First-principles data

Q: What does DFT-r2SCAN give for the Co(Zn) defect in zinc-blende ZnO (1 in 16)?
A: The energy of substitution is 1.08 eV.

Task: estimate the DFT-r2SCAN result for La substituting for Ba (14-fold site) in Ba4SrInAl5 (space group P-6m2) (1 in 12).
Answer: unit-cell edge length a 6.027 Å, c 11.05 Å, average nearest-neighbor distance at the 14-coordinate dopant site 3.536 Å and relative change in volume per atom -1.920 %

Q: What does DFT-r2SCAN give for the Bi(Ta) defect in Ta2Co (space group I4/mcm) (1 in 16)?
A: The energy of substitution is 1.88 eV.

Task: estimate the HSE12s result for a KNa2P(110) slab (space group Fm-3m) (10.1 Å film).
Answer: E_vac − E_CBM 2.11 eV